neon–zirconium neutral-atom pair in isolation, lowest electronic state located, positive if the negative end points away from Zr / scalar-relativistic r2SCAN / electric dipole moment μ(r = 1.8 Å) -1.80 D / electric dipole moment μ(r = 2 Å) -1.87 D / electric dipole moment μ(r = 2.2 Å) -1.48 D / electric dipole moment μ(r = 2.4 Å) -1.17 D / electric dipole moment μ(r = 2.6 Å) -0.90 D / electric dipole moment μ(r = 2.8 Å) -0.67 D
gaseous NbO(OMe)2, name: dimethoxooxoniobium / ωB97M-V without VV10//ωB97X-D3(BJ) / permanent dipole moment 2.48 D
gaseous TaI4 / ωB97X-D3(BJ) / total dipole moment 0.01 D
gallium–antimony neutral-atom pair in isolation, lowest electronic state located, positive if the negative end points away from Sb / scalar-relativistic r2SCAN / electric dipole moment μ(r = 0.3 Å) -0.63 D / electric dipole moment μ(r = 0.35 Å) -0.94 D / electric dipole moment μ(r = 0.4 Å) -1.88 D / electric dipole moment μ(r = 0.45 Å) 0.62 D / electric dipole moment μ(r = 0.5 Å) -1.42 D / electric dipole moment μ(r = 0.6 Å) -2.70 D
gaseous Al(CH2CHCH2)(C2H5)2 / ωB97X-D3(BJ) / total dipole moment 0.60 D
gaseous BMeBr2, name: dibromo(methyl)borane / ωB97M-V without VV10//ωB97X-D3(BJ) / permanent dipole moment 1.37 D
krypton–gold neutral-atom pair in isolation, lowest electronic state located, positive if the negative end points away from Au / scalar-relativistic r2SCAN / electric dipole moment μ(r = 0.35 Å) -2.56 D / electric dipole moment μ(r = 0.4 Å) -3.02 D / electric dipole moment μ(r = 0.45 Å) -1.05 D / electric dipole moment μ(r = 0.5 Å) 2.71 D / electric dipole moment μ(r = 0.6 Å) 0.18 D / electric dipole moment μ(r = 0.7 Å) -1.76 D
gaseous Mo(CO)2, name: dicarbonylmolybdenum / ωB97M-V without VV10//ωB97X-D3(BJ) (remark: a ground state's spin is unsure) / permanent dipole moment 5.92 D
gaseous Y(OMe), name: methoxoyttrium / ωB97M-V without VV10//ωB97X-D3(BJ) / permanent dipole moment 0.49 D
gaseous CF2CCHCCF / PBE0-D3(BJ) / total dipole moment 1.62 D / HOMO energy -7.76 eV / calculated HOMO/LUMO gap, ΔE(H-L) 6.05 eV / E<sub>ZPE</sub> 116.8 kJ/mol / absolute entropy at 298 K and standard pressure 362 J/(mol K)
gaseous MoO2HBr / PBE0-D3(BJ) / permanent dipole moment 1.68 D / HOMO level -9.42 eV / calculated HOMO-LUMO separation 5.58 eV / vibrational zero-point energy 37.7 kJ/mol / S°_298 326 J/(mol K) / wavenumber of the strongest IR-active mode in the harmonic approximation 1035 1/cm
gaseous MeNO2, name: nitromethane / ωB97M-V without VV10//ωB97X-D3(BJ) / permanent dipole moment 3.62 D / electronic contribution to the mean static polarizability 4.78 Å3
gaseous Mo(OtBu)5 / PBE0-D3(BJ) / permanent dipole moment 1.94 D / HOMO level -5.24 eV / calculated HOMO-LUMO separation 3.40 eV / vibrational zero-point energy 1653.1 kJ/mol / S°_298 883 J/(mol K) / wavenumber of the strongest IR-active mode in the harmonic approximation 972 1/cm
sulfur–calcium neutral-atom pair in isolation, lowest electronic state located, positive if the negative end points away from Ca / scalar-relativistic r2SCAN / electric dipole moment μ(r = 1 Å) 1.61 D / electric dipole moment μ(r = 1.1 Å) 1.73 D / electric dipole moment μ(r = 1.2 Å) 1.29 D / electric dipole moment μ(r = 1.3 Å) -0.78 D / electric dipole moment μ(r = 1.4 Å) 0.90 D / electric dipole moment μ(r = 1.5 Å) 1.82 D
gaseous GaEt3(SMe2) / PBE0-D3(BJ) / permanent dipole moment 3.38 D / HOMO level -6.32 eV / calculated HOMO-LUMO separation 5.97 eV / vibrational zero-point energy 713.0 kJ/mol / S°_298 560 J/(mol K) / wavenumber of the strongest IR-active mode in the harmonic approximation 3019 1/cm
gaseous SiH2F2 / PBE0-D3(BJ) / total dipole moment 1.51 D / HOMO energy -9.91 eV / calculated HOMO/LUMO gap, ΔE(H-L) 9.74 eV / E<sub>ZPE</sub> 59.9 kJ/mol / absolute entropy at 298 K and standard pressure 263 J/(mol K)
helium–rubidium neutral-atom pair in isolation, lowest electronic state located, positive if the negative end points away from Rb / scalar-relativistic r2SCAN / electric dipole moment μ(r = 0.07 Å) 0.93 D / electric dipole moment μ(r = 0.1 Å) 0.87 D / electric dipole moment μ(r = 0.125 Å) 0.71 D / electric dipole moment μ(r = 0.15 Å) 0.57 D / electric dipole moment μ(r = 0.2 Å) 0.56 D / electric dipole moment μ(r = 0.25 Å) 0.71 D
sodium–calcium neutral-atom pair in isolation, lowest electronic state located, positive if the negative end points away from Ca / scalar-relativistic r2SCAN / electric dipole moment μ(r = 0.125 Å) -1.85 D / electric dipole moment μ(r = 0.15 Å) -2.40 D / electric dipole moment μ(r = 0.2 Å) -3.23 D / electric dipole moment μ(r = 0.25 Å) 2.73 D / electric dipole moment μ(r = 0.3 Å) 1.25 D / electric dipole moment μ(r = 0.35 Å) 0.32 D
gaseous Al2I6, from the crystal with space group P21/c, 2 formula units per primitive cell / rev-vdW-DF2 / permanent dipole moment 0.65 D / lowest normal-mode frequency (harmonic) 8 1/cm / Al-I bond length (avg.) 2.584 angstrom
gaseous Zn(CH2)(CH3) / ωB97X-D3(BJ) / total dipole moment 0.07 D
boron–potassium neutral-atom pair in isolation, lowest electronic state located, positive if the negative end points away from K / scalar-relativistic r2SCAN / electric dipole moment μ(r = 0.7 Å) 2.90 D / electric dipole moment μ(r = 0.8 Å) 3.42 D / electric dipole moment μ(r = 0.9 Å) 4.13 D / electric dipole moment μ(r = 1 Å) 4.88 D / electric dipole moment μ(r = 1.1 Å) 5.58 D / electric dipole moment μ(r = 1.2 Å) 6.15 D
gaseous Zn(SiHCl2)Cl / ωB97X-D3(BJ) / total dipole moment 1.42 D
gaseous InBr3(C2H4), name: tribromo(ethylene)indium / ωB97M-V without VV10//ωB97X-D3(BJ) / permanent dipole moment 3.78 D
gaseous ZrCl3 / ωB97X-D3(BJ) / total dipole moment 0.01 D